Computed values

* InBiS2, (100) film, about 12 Å thick (on the ordered crystal's own axes): HSE06 density of states within about 0.2 eV of the Fermi level 0.082 states/eV per atom
* La2AgSi, (010)-oriented film, about 9 Å thick, orientation given in the ordered crystal's axes, with gold in place of the outermost silver: LDA density of states within about 0.2 eV of the Fermi level 1.067 states/eV per atom
* TaS5 in P2_1/m, 2D sheet, thickness 1 layer: HSE06+D3(BJ) density of states within about 0.2 eV of the Fermi level 0.214 states/eV per atom
* BaGa3 in P6_3/mmc, (10-11) surface plane, 14.5 Å thick: WC density of states within about 0.2 eV of the Fermi level 0.624 states/eV per atom
* Zr4FeCu3 in P4/mmm, (110) surface plane, 11.3 Å thick: r²SCAN density of states within about 0.2 eV of the Fermi level 0.768 states/eV per atom, spin polarisation near the Fermi level -11.45 %, largest spin moment on one atom 2.079 μB
* GdPtSi in I4_1md, (110) surface plane, 4.3 Å thick: PBEsol+SOC density of states within about 0.2 eV of the Fermi level 1.642 states/eV per atom, largest spin moment on one atom 6.709 μB, largest orbital moment on one atom, in size 0.247 μB
* CoAsS (cobalt arsenic sulfide) in Pmn2_1: PBEsol density of states within about 0.2 eV of the Fermi level 0.088 states/eV per atom
* PdAu2 in R-3m, (10-11) surface plane, 8.6 Å thick: SG4 (remark: doubtful) density of states within about 0.2 eV of the Fermi level 0.503 states/eV per atom